| formula | system | functional | remark | central-anion displacement above the metal mid-height at s = 4.7 Å [Å] |
|---|---|---|---|---|
| α-In₂Se₃-type monolayer of AlInS₂Se with S-Al-Se-In-S stacking from the bottom | polar form with its fourfold metal at the bottom, uniform polarization reversal at fixed lattice, starting from fourfold metal below and sixfold above, s = path length over all atoms | r2SCAN+rVV10 | not checked against measurements | -0.47 |